Computed values

near-interface O vacancy with incorporated NH in model 2 of the a-SiO2/a-InGaZnO4 stack, in the amorphous InGaZnO4, 1.3 Å away from interface 2 by HSE06 hybrid DFT (remark: one site in one model; a lower structure may be missing; the passivant doesn't stay bonded at the defect; includes a wider rearrangement of the stack; an unsure charge correction; not checked against measurements) -> BE w.r.t. free NH radical (E_F at amorphous InGaZnO4 VB maximum, positive = bound) 4.39 eV, binding energy with respect to the gas-phase NH radical (positive when bound) for a Fermi level in the middle of the amorphous InGaZnO4 band gap 1.76 eV